Calculated properties

According to DFT (LDA), Cl2 H1 K1 [I4/mcm] has a volume of 20.8 Å³/atom. According to DFT-PBEsol, MgPt2Ga [P4/mmm] has a density of states within about 0.2 eV of the Fermi level of 0.228 states/eV per atom, a shear modulus (Hill average) of 70.94 GPa, a Young's modulus (Hill average) of 187.1 GPa, an elastic constant C11 of 248.0 GPa, an elastic constant C12 of 138.8 GPa and an elastic constant C13 of 135.0 GPa. According to DFT-PBEsol, Ba2 O6 Ti1 Zr1 [Fm-3m] (remark: without LO-TO splitting) has a highest zone-center phonon frequency of 779 cm-1. At the DFT-PBEsol level, double perovskite Sr$_2$AlTaO$_6$ [Fm-3m] (at 5 GPa) shows a shear modulus (Hill average) of 124.5 GPa, a Young's modulus (Hill average) of 310.8 GPa, an elastic constant C11 of 365.3 GPa, an elastic constant C12 of 125.5 GPa and an elastic constant C44 of 127.7 GPa. At the DFT-HSE06 level, Ti3MoSi2 [Cmmm] shows a density of states within about 0.2 eV of the Fermi level of 0.635 states/eV per atom. According to DFT-PBEsol, Ge2 Nb2 Ta1 Zr1 [P4mm] has a density of states within about 0.2 eV of the Fermi level of 0.416 states/eV per atom, an elastic constant C11 of 212.6 GPa, an elastic constant C12 of 214.2 GPa, an elastic constant C13 of 95.58 GPa, an elastic constant C33 of 359.6 GPa and an elastic constant C44 of 54.20 GPa. At the rMS-RPBEl level, Ag2 B1 In1 S4 [I-4] (+2% biaxial strain in the (001) plane) shows a theoretical smallest direct gap of 1.490 eV. According to DFT-r2SCAN, Co1 Ge1 Mn1 Zr1 [F-43m] (-1.5% biaxial strain in the (001) plane) has an energy relative to the unstrained cell of 7.329 meV/atom and a mean in-plane stress, positive in tension of -5.887 GPa. At the DFT-HSE06 level, Ba2ZnO2Br2 [C2/m] shows a theoretical band gap of 5.19 eV. At the DFT-r2SCAN level, B4 In1 Sc1 Zr2 [Cmmm] shows a volume of 14.8 Å³/atom. At the DFT-HSE06 level, N2 Nb1 Ta1 [P-6] shows a theoretical band gap of 0.00 eV. According to DFT-HSE06, Ag1 Ni4 Sc1 [F-43m] (on the lattice of NdNi4Ag) has a density of states within about 0.2 eV of the Fermi level of 0.426 states/eV per atom. According to r2SCAN+D3(BJ), Ga2 O11 Si3 Sn1 [P1] has a theoretical band gap of 3.12 eV. At the DFT-PBEsol level, Al1 Nb2 V3 [R-3m] (-2.4% biaxial strain in the (11-20) plane) shows a lowest optical phonon at the zone centre (negative if imaginary) of 142.1 cm⁻¹. At the r2SCAN+D3(BJ) level, F1 Lu1 Se1 [P-6m2] shows a formation energy of -3.09 eV/atom. At the DFT-PBEsol level, Zn4InGaO7 [P63/mmc] (+3% uniaxial strain along [1-100], other dimensions held) (remark: doubtful) shows a static dielectric constant of 11.8.